DFT results

Compound, Case, Functional, Surface formation energy [J/m^2]
NaTl-type LiAl, "(110) surface plane, slab thickness = 9.0 Å", PBEsol, 0.83